Calculated properties

Mg5SbZn3S9 (P1), short dopant–dopant distance
functional: r²SCAN
theoretical widest DOS gap near the Fermi level EF: 1.234 eV
theoretical energy gap between occupied and unoccupied states: 1.234 eV

TaIrZn2 (I-4m2), neutral Zn monovacancy (VZn) (site 2 of 2), 32 atoms per supercell
functional: HSE06
theoretical widest DOS gap near the Fermi level EF: 0.301 eV
theoretical energy gap between occupied and unoccupied states: 0.000 eV

Sc2GaAl3N6 (P3m1), neutral N monovacancy (VN) (site 3 of 6), 48 atoms per supercell
functional: r2SCAN-L
theoretical widest DOS gap near the Fermi level EF: 0.917 eV
theoretical energy gap between occupied and unoccupied states: 0.000 eV

HfSnS2Se2 (P3m1), Pb dopant on a Sn site (PbSn) (next to 6 Se), 1 of 8 replaced
functional: DD-RSH-CAM
remark: doubtful
theoretical widest DOS gap near the Fermi level EF: 0.696 eV